Crystal & Symmetry & System & Functional & Remark & Isotropic ⁹¹Zr HFCC [MHz] \\
\hline
monoclinic ZrO₂ & P2₁/c, no. 14 & N–Cl complex (N_O–Cl_O), charge +3, spin 1/2, on the O site with 3 Zr at a mean 2.09 Å and the O site with 3 Zr at a mean 2.09 Å, about C1 symmetry, nucleus: Zr with 7 O at 2.03 to 2.28 Å, 3.1 Å from the atom with the most spin & r²SCAN on HSE06 geometries & the isotropic part is numerically unsure by about 3 MHz; the isotropic part lacks core polarization; in a test radical the isotropic part was over 25% off the all-electron value & -18.4 \\
HfZrO₄ & Pc, no. 7 & F–F complex (F_O–F_O), polar orthorhombic phase, Hf and Zr in alternate (001) planes, charge +1, spin 1/2, on the O site with 1 Hf and 2 Zr at a mean 2.11 Å and the O site with 2 Hf and 1 Zr at a mean 2.11 Å, about C1 symmetry, nucleus: Zr with 7 O at 2.06 to 2.26 Å, 3.42 Å from the atom with the most spin & PBEsol on HSE06 geometries & hardly checked against measurements for such a metal; this charge is never the stable one; much of the isotropic part may be the PAW potential's error; the isotropic part is numerically unsure by about 3 MHz; the orbital term is left out, and may be large; the isotropic part lacks core polarization & -16.3 \\